harmonic transition-state theory on RPBE//rev-vdW-DF2 gives the reaction Ru(C6H6)(chd)* → Ru(C6H6)* + chd* on Ru(10-15) precovered with 5.9 CO per nm² (1.69 nm² cell, chd: 1,3-cyclohexadiene) (remark: the barrier may be too high, as the path starts above the reactants' lowest state; any barrier to entering the layer is left out; DFT didn't follow the whole path; may be too fast, as any rise to the separated fragments isn't counted) a log10 of the reactive uptake coefficient at 300 °C, excluding site blocking by the layer of -25.2.